Task: estimate the PET-MAD-S 1.6 (machine-learned potential) result for Y2As [No. 129].
Answer: shear modulus (Hill average) 43.82 GPa, Young's modulus (Hill average) 106.9 GPa, elastic constant C11 105.9 GPa, elastic constant C12 41.77 GPa, elastic constant C13 32.28 GPa and elastic constant C33 153.9 GPa

Q: What does MACE-MPA-0 (machine-learned potential) give for Ag3InAl2Se6 [No. 24]?
A: The shear modulus (Hill average) is 14.45 GPa, the Young's modulus (Hill average) is 39.31 GPa, the energy relative to the I-4 order is 1.859 meV/atom, the Poisson's ratio (Hill average) is 0.361, the longitudinal speed of sound in a polycrystal is 3.631 km/s and the transverse speed of sound in a polycrystal is 1.696 km/s.

Task: estimate the MACE-MPA-0 (machine-learned potential) result for SrCaZr3O8 [No. 8].
Answer: shear modulus (Hill average) 40.07 GPa, Young's modulus (Hill average) 106.5 GPa, Poisson's ratio (Hill average) 0.329, longitudinal speed of sound in a polycrystal 5.973 km/s, transverse speed of sound in a polycrystal 3.018 km/s and elastic Debye temperature 405.1 K

Task: estimate the PET-OMat-S (machine-learned potential) result for Hf3NbC2N2 [R3m].
Answer: shear modulus (Hill average) 156.7 GPa, Young's modulus (Hill average) 388.1 GPa, elastic constant C11 449.4 GPa, elastic constant C12 135.2 GPa, elastic constant C13 159.6 GPa and elastic constant C33 418.6 GPa

Q: What does SevenNet-l3i5 (machine-learned potential) give for ZnSc2SnO6 [R3]?
A: The shear modulus (Hill average) is 59.16 GPa, the Young's modulus (Hill average) is 156.2 GPa, the elastic constant C11 is 256.4 GPa, the elastic constant C12 is 128.1 GPa, the elastic constant C13 is 88.94 GPa and the elastic constant C33 is 200.8 GPa.

Task: estimate the SevenNet-0 (machine-learned potential) result for Rh5Pt [No. 65].
Answer: shear modulus (Hill average) 64.31 GPa, Young's modulus (Hill average) 178.3 GPa, Poisson's ratio (Hill average) 0.386, longitudinal speed of sound in a polycrystal 5.057 km/s, transverse speed of sound in a polycrystal 2.178 km/s and elastic Debye temperature 300.6 K

Task: estimate the SevenNet-l3i5 (machine-learned potential) result for V3NbRu2 [No. 123].
Answer: shear modulus (Hill average) 38.27 GPa, Young's modulus (Hill average) 109.1 GPa, elastic constant C11 309.0 GPa, elastic constant C12 237.8 GPa, elastic constant C13 206.0 GPa and elastic constant C33 291.7 GPa

Task: estimate the MACE-MPA-0 (machine-learned potential) result for LiPbCoH6 [No. 156].
Answer: shear modulus (Hill average) 14.95 GPa, Young's modulus (Hill average) 40.06 GPa, Poisson's ratio (Hill average) 0.339, longitudinal speed of sound in a polycrystal 3.433 km/s, transverse speed of sound in a polycrystal 1.693 km/s and elastic Debye temperature 263.8 K

Q: What does r²SCAN give for Nb5Fe4Au [No. 123] (remark: doubtful)?
A: The shear modulus (Hill average) is 54.02 GPa, the Young's modulus (Hill average) is 146.8 GPa, the elastic constant C11 is 242.2 GPa, the elastic constant C12 is 128.0 GPa, the elastic constant C13 is 143.9 GPa and the elastic constant C33 is 241.0 GPa.

Task: estimate the PET-OMat-S (machine-learned potential) result for Zr8Ir5RhPd2 [Cm].
Answer: shear modulus (Hill average) 48.86 GPa, Young's modulus (Hill average) 133.2 GPa, Poisson's ratio (Hill average) 0.363, longitudinal speed of sound in a polycrystal 4.528 km/s, transverse speed of sound in a polycrystal 2.097 km/s and elastic Debye temperature 264.7 K

Task: estimate the PET-OMAD-S (machine-learned potential) result for BeHg6Te7 [No. 146].
Answer: shear modulus (Hill average) 14.58 GPa, Young's modulus (Hill average) 39.23 GPa, elastic constant C11 65.74 GPa, elastic constant C12 31.79 GPa, elastic constant C13 27.98 GPa and elastic constant C33 72.82 GPa

Q: What does SevenNet-l3i5 (machine-learned potential) give for MgMoMn2B4 [No. 47]?
A: The shear modulus (Hill average) is 92.33 GPa, the Young's modulus (Hill average) is 237.3 GPa, the Poisson's ratio (Hill average) is 0.285, the longitudinal speed of sound in a polycrystal is 7.236 km/s, the transverse speed of sound in a polycrystal is 3.967 km/s and the elastic Debye temperature is 618.1 K.

Q: What does PET-MAD-S 1.6 (machine-learned potential) give for SrCaIn2Al2Te8 [No. 89]?
A: The shear modulus (Hill average) is 14.43 GPa, the Young's modulus (Hill average) is 36.53 GPa, the elastic constant C11 is 38.29 GPa, the elastic constant C12 is 21.49 GPa, the elastic constant C13 is 13.50 GPa and the elastic constant C33 is 62.13 GPa.

Task: estimate the MACE-MPA-0 (machine-learned potential) result for YSc3InN5 [No. 44].
Answer: shear modulus (Hill average) 125.3 GPa, Young's modulus (Hill average) 304.3 GPa, Poisson's ratio (Hill average) 0.214, longitudinal speed of sound in a polycrystal 7.958 km/s, transverse speed of sound in a polycrystal 4.801 km/s and elastic Debye temperature 681.4 K

Q: What does MACE-MPA-0 (machine-learned potential) give for Ti2MoRh [No. 221]?
A: The shear modulus (Hill average) is 65.34 GPa, the Young's modulus (Hill average) is 175.1 GPa, the highest zone-centre vibration of the computed cell is 285.2 cm⁻¹, the energy relative to the Fm-3m order is 2.220 meV/atom, the Poisson's ratio (Hill average) is 0.340 and the longitudinal speed of sound in a polycrystal is 5.791 km/s.

Task: estimate the PET-OMat-S (machine-learned potential) result for Pt6NiBi [P4/mmm].
Answer: shear modulus (Hill average) 33.54 GPa, Young's modulus (Hill average) 94.85 GPa, elastic constant C11 218.6 GPa, elastic constant C12 175.9 GPa, elastic constant C13 161.7 GPa and elastic constant C33 218.8 GPa